Simulation summary

crystal	symmetry	method	result
rhombohedral H4SnNBr3	R3	MACE-MPA-0 (machine-learned potential)	C44 3.62 GPa; isotropic Poisson ratio (VRH) 0.343; speed of sound (longitudinal, polycrystalline) 2.287 km s⁻¹; transverse elastic wave velocity in the polycrystal 1.118 km s⁻¹; Debye temperature derived from elastic moduli 130.9 K
rhombohedral CdMgNa2F6	R3	SevenNet-0 (machine-learned potential)	C44 24.46 GPa; isotropic Poisson ratio (VRH) 0.306; speed of sound (longitudinal, polycrystalline) 4.908 km s⁻¹; transverse elastic wave velocity in the polycrystal 2.593 km s⁻¹; Debye temperature derived from elastic moduli 360.1 K
rhombohedral Pb5C2Ge3	R3m	PET-OMAD-S (machine-learned potential)	C44 15.50 GPa; isotropic Poisson ratio (VRH) 0.343; speed of sound (longitudinal, polycrystalline) 2.980 km s⁻¹; transverse elastic wave velocity in the polycrystal 1.457 km s⁻¹; Debye temperature derived from elastic moduli 164.4 K
trigonal GeSeO	P31	PET-MAD-S 1.6 (machine-learned potential)	C44 28.37 GPa; isotropic Poisson ratio (VRH) 0.259; speed of sound (longitudinal, polycrystalline) 3.770 km s⁻¹; transverse elastic wave velocity in the polycrystal 2.150 km s⁻¹; Debye temperature derived from elastic moduli 257.3 K
rhombohedral Ga6InP3Sb4	R3m	PET-OMat-S (machine-learned potential)	C44 26.12 GPa; isotropic Poisson ratio (VRH) 0.267; hardness (Vickers, empirical estimate) 4.205 GPa; speed of sound (longitudinal, polycrystalline) 4.217 km s⁻¹; transverse elastic wave velocity in the polycrystal 2.378 km s⁻¹; Debye temperature derived from elastic moduli 263.1 K
trigonal Zn5MgTe6	P3m1	MACE-MPA-0 (machine-learned potential)	C44 15.95 GPa; isotropic Poisson ratio (VRH) 0.312; speed of sound (longitudinal, polycrystalline) 3.714 km s⁻¹; transverse elastic wave velocity in the polycrystal 1.939 km s⁻¹; Debye temperature derived from elastic moduli 206.4 K
tetragonal Pd2Y2O5	P42/m	PET-OMat-S (machine-learned potential)	C44 16.75 GPa; isotropic Poisson ratio (VRH) 0.378; speed of sound (longitudinal, polycrystalline) 5.196 km s⁻¹; transverse elastic wave velocity in the polycrystal 2.305 km s⁻¹; Debye temperature derived from elastic moduli 331.6 K
LaCeCu2Si2	P-3m1	SevenNet-0 (machine-learned potential)	C44 28.10 GPa; isotropic Poisson ratio (VRH) 0.356; speed of sound (longitudinal, polycrystalline) 4.391 km s⁻¹; transverse elastic wave velocity in the polycrystal 2.074 km s⁻¹; Debye temperature derived from elastic moduli 253.6 K